Calculated properties

Crystal	Symmetry	System	Functional	Remark	Result
Ti6BP2	P-62m	-	HSE06	-	theoretical electronic band gap 0.00 eV
Rb2LiRhBr6	No. 164	-	r2SCAN+rVV10	-	mean atomic volume 28.8 Å3/atom
(100) NbCoP surface	No. 62	6.1 Å slab	HSEsol	doubtful: it includes the strain energy of another functional's geometry	surface energy 3.12 J/m^2
Sc6P2As3Sb	C2/m	-	LDA	doubtful: it includes the strain energy of another functional's geometry	ΔHf -1.38 eV/atom
FrCuAs	C2/m	(110) surface, 11.9 Å film	GGA-PBEsol	-	surface energy 0.62 J/m^2
beta-vanadium pentoxide	-	Ge_O center (site 5 of 5), substitution level 1/20	HSE06+D3(BJ)	doubtful: it includes the strain energy of another functional's geometry	substitution energy E_sub 1.92 eV
Ga6N2P3As	No. 156	Te_As center, substitution level 1/4	BEEF-vdW	doubtful: the moment doesn't fit the electron count, so bands are partly filled on this k-mesh	net spin magnetization integrated over the cell 0.557 Bohr magnetons; largest single-site spin moment (m_max) 0.034 Bohr magnetons
LaGe3	No. 166	neutral V_La center (site 2 of 2), Ge-rich case, periodic cell with 48 atoms	r²SCAN	-	E_f 1.13 eV
Cu2NiSnO4	No. 10	Cd_Cu center (site 1 of 2), substitution level 1/8	GGA-PBEsol	doubtful: the moment doesn't fit the electron count, so bands are partly filled on this k-mesh	net spin magnetization integrated over the cell 7.724 Bohr magnetons; largest single-site spin moment (m_max) 1.499 Bohr magnetons
CaSnBr4	No. 12	neutral Ca_i center, supercell of 36 atoms	r2SCAN0	-	theoretical electronic gap between occupied and empty levels 2.556 eV
Ga3Al4P2As5	No. 119	neutral P_Ga center (next to 2 As and 2 P), supercell of 28 atoms	HSE06	-	theoretical largest Eg near the Fermi energy 0.640 eV; theoretical electronic gap between occupied and empty levels 0.000 eV
HfPtS2Se2	No. 164	neutral Pt_Se center, supercell of 24 atoms	HSE06	-	theoretical largest Eg near the Fermi energy 0.831 eV; theoretical electronic gap between occupied and empty levels 0.831 eV